First-principles data

With r2SCAN meta-GGA, we obtain for an Ag dopant on a Cu site (Ag_Cu) (site 1 of 2) in Cu3Sr (R-3m) (8.33% Ag) a density of states within about 0.4 eV of the Fermi level of 0.366 states/eV per atom.
Calculations on Co3Fe2Mn2Ni9 (Pmm2) with MS-B86bl yield a density of states within about 0.4 eV of the Fermi level of 0.735 states/eV per atom, a spin polarisation near the Fermi level of -7.54 % and a largest spin moment on one atom of 3.202 μB.
With DFT (PBEsol), we obtain for a neutral Sn vacancy (site 2 of 2) in Pd9GaSn2 (I4mm) (24-atom cell) a density of states within about 0.4 eV of the Fermi level of 0.711 states/eV per atom.
Calculations on a Ge dopant on a Ga site (Ge_Ga) (8-fold site) in Ga3La2PdPt4 (C222) (1 in 9) with HSE06 hybrid DFT (remark: doubtful: the cells may differ in a second way, such as a distortion that only some of them made, so their differences needn't come from the stated change) yield a density of states within about 0.4 eV of the Fermi level of 0.365 states/eV per atom.
Calculations on the neutral Yb vacancy (V_Yb) in Ni2Si2Yb (I4/mmm) (25-atom cell) with BEEF-vdW yield a density of states within about 0.4 eV of the Fermi level of 0.611 states/eV per atom.
Calculations on Ba substituting for Sr in Sr2PdCuAs2 (P-6m2) (1 in 8) with DFT (PBEsol) (remark: doubtful) yield a density of states within about 0.4 eV of the Fermi level of 0.276 states/eV per atom.
With r2SCAN meta-GGA, we obtain for the neutral Au vacancy (V_Au) (next to 8 Au and 4 Cu) in Ag2Au5Cu (C2/m) (32-atom cell) a density of states within about 0.4 eV of the Fermi level of 0.268 states/eV per atom.
With DFT (PBEsol), we obtain for NiAs-type scandium monotelluride a density of states within about 0.4 eV of the Fermi level of 0.784 states/eV per atom.
With r2SCAN meta-GGA, we obtain for a neutral O interstitial (O_i) in AuPt8 (I4/mmm) (27-atom cell) a density of states within about 0.4 eV of the Fermi level of 1.269 states/eV per atom.
With MGGAC, we obtain for a Fe dopant on a Pt site (Fe_Pt) in 1T-platinum(IV) selenide (P-3m1) (1 in 9) a density of states within about 0.4 eV of the Fermi level of 0.148 states/eV per atom, a spin polarisation near the Fermi level of -9.84 %, a net spin moment of the cell of 0.938 μB and a largest spin moment on one atom of 1.119 μB.
Calculations on a neutral Cu-on-Sb antisite (5-fold site) in BaPdCuSb2 (P4/nmm) (30-atom cell) with DFT-LDA yield a density of states within about 0.4 eV of the Fermi level of 0.417 states/eV per atom.
Calculations on a Cr dopant on a Mn site (Cr_Mn) in CuMnZn6 (P4/mmm) (1 in 4) with DFT (PBEsol) yield a density of states within about 0.4 eV of the Fermi level of 0.390 states/eV per atom, a spin polarisation near the Fermi level of -19.42 % and a largest spin moment on one atom of 3.000 μB.
With TM, we obtain for SnTa2Te6 (P-1) a density of states within about 0.4 eV of the Fermi level of 0.509 states/eV per atom.
Calculations on the neutral W vacancy (V_W) (next to 2 Se, 4 Te and 2 W) in a sheet of SeTe3W2 (36-atom cell) with r2SCAN+rVV10 yield a density of states within about 0.4 eV of the Fermi level of 0.225 states/eV per atom.
With r2SCAN meta-GGA, we obtain for an Ag dopant on a Ta site (Ag_Ta) in tantalum disilicide (P3112) (1 in 9) a density of states within about 0.4 eV of the Fermi level of 0.290 states/eV per atom.
With r2SCAN-L, we obtain for Hf2Ta6Si3Ge (C2) a density of states within about 0.4 eV of the Fermi level of 0.551 states/eV per atom.
Calculations on In2LaPd8 (P-1) with MS0 yield a density of states within about 0.4 eV of the Fermi level of 0.434 states/eV per atom.
With r2SCAN meta-GGA, we obtain for As3In6P2Sb (P3m1) a density of states within about 0.4 eV of the Fermi level of 0.431 states/eV per atom.
With optB88-vdW, we obtain for a Ti dopant on a Hf site (Ti_Hf) in HfV4Zr (F-43m) (1 in 4) a density of states within about 0.4 eV of the Fermi level of 1.893 states/eV per atom.
Calculations on the neutral Ir vacancy (V_Ir) in Hf2Ir2La (I4/mmm) (25-atom cell) with TASK yield a density of states within about 0.4 eV of the Fermi level of 0.795 states/eV per atom.
With r2SCAN+D3(BJ), we obtain for AgCuP2Se2 (Pmc21) a density of states within about 0.4 eV of the Fermi level of 0.154 states/eV per atom.
With DFT (PBEsol), we obtain for Cu substituting for Ta in Ta (Im-3m) (1 in 32) (remark: doubtful) a density of states within about 0.4 eV of the Fermi level of 1.220 states/eV per atom.
Calculations on AsC2Hf4Te (P-6m2) with r2SCAN meta-GGA yield a density of states within about 0.4 eV of the Fermi level of 0.293 states/eV per atom.
Calculations on a N dopant on a C site (N_C) (next to 4 Si) in C4HfSi2W (P3m1) (1 in 16) with HSE06 hybrid DFT yield a density of states within about 0.4 eV of the Fermi level of 0.295 states/eV per atom.
Calculations on a Zr dopant on a Ti site (Zr_Ti) in Nb5Ta2Ti (I4/mmm) (1 in 4) with r2SCAN meta-GGA yield a density of states within about 0.4 eV of the Fermi level of 1.456 states/eV per atom.
Calculations on a S dopant on a F site (S_F) in barium hexafluoridorhodate(IV) (R-3m) (1 in 18) with HSE06 hybrid DFT yield a density of states within about 0.4 eV of the Fermi level of 0.003 states/eV per atom, a net spin moment of the cell of 2 μB and a largest spin moment on one atom of 0.678 μB.
With DFT (PBEsol), we obtain for C15 Cr2Ti a density of states within about 0.4 eV of the Fermi level of 0.655 states/eV per atom.
Calculations on Hf substituting for W (site 2 of 2) in W4Mo3C7 (P-6m2) (8.33% Hf) with OFR2 yield a density of states within about 0.4 eV of the Fermi level of 0.248 states/eV per atom.
Calculations on PdW31 (Fm-3m) with r2SCAN+SOC yield a density of states within about 0.4 eV of the Fermi level of 0.446 states/eV per atom.
Calculations on Sn substituting for Si in Hf5Si3 (P63/mcm) (1 in 18) with HSE06 hybrid DFT yield a density of states within about 0.4 eV of the Fermi level of 0.352 states/eV per atom.
With HSE06 hybrid DFT, we obtain for a neutral O interstitial in Pt5Ag3 (Cm) (32-atom cell) a density of states within about 0.4 eV of the Fermi level of 0.506 states/eV per atom.
Calculations on the neutral Hf vacancy (V_Hf) (site 2 of 3) in Hf5In3 (Cmmm) (32-atom cell) with TM yield a density of states within about 0.4 eV of the Fermi level of 0.872 states/eV per atom.